First-principles data

180° polarization domain wall on the (010) plane of orthorhombic Hf0.5Zr0.5O2 (space group No. 29, Pca2_1), with the tetragonal pattern reversed and the polar layers in register, which is locally Pbca, cations ordered in planes that alternate along c by RPA@r²SCAN on r²SCAN+rVV10 geometries (remark: not checked against measurements; in a short cell, with convergence untested) -> wall energy -33 mJ/m², barrier for the whole wall to move one step (with oxygen staying in its cation tetrahedron) 524.0 mJ/m²
180° polarization domain wall on the (100) plane of orthorhombic ZrO2 (space group No. 29, Pca2_1), with the tetragonal pattern reversed and the polar layers in register, at -3% biaxial strain across the polar axis by HSE06 on r²SCAN+rVV10 geometries (remark: not checked against measurements) -> wall energy 130.4 mJ/m², barrier for the whole wall to move one step (with oxygen crossing the cation plane) 45.4 mJ/m²
180° polarization domain wall on the (010) plane of orthorhombic HfO2 (space group No. 29, Pca2_1), with the tetragonal pattern reversed and the polar layers in register, which is locally Pbca, strained across the polar axis by 0% along a and +1.5% along b by LDA on r²SCAN+rVV10 geometries (remark: not checked against measurements) -> wall energy -25.4 mJ/m², barrier for the whole wall to move one step (with oxygen crossing the cation plane) 257.4 mJ/m²